Co (cobalt) [No. 194], C atoms randomly occupying interstitial sites, 6.2 for every 100 sites of the host lattice, starting from ferromagnetic order by PBEsol → smallest nearest-neighbour separation between carbon atoms 2.61 Å, d_min(C–Co) 1.80 Å, smallest nearest-neighbour separation between cobalt atoms 2.33 Å
TaN (tantalum nitride) [No. 187], C randomly substituted for N, defect-to-lattice-site ratio 2.9:100, corresponding to 6% of the nitrogen positions by PBEsol → smallest nearest-neighbour separation between carbon atoms 4.11 Å, d_min(C–N) 2.87 Å, d_min(C–Ta) 2.21 Å, smallest nearest-neighbour separation between nitrogen atoms 2.85 Å, d_min(N–Ta) 2.20 Å, smallest nearest-neighbour separation between tantalum atoms 2.86 Å